the reaction RuOF* → RuF* + O* on Ru(0001)
functional: rev-vdW-DF2
d_TS(Ru-O), breaking bond: 2.31 Å
magnitude of the imaginary frequency at the transition state in the rigid-slab approximation: 226 1/cm
Bader charge on the adsorbate in the transition state (net): -0.79 e
ZPE difference between transition state and initial state: -0.02 eV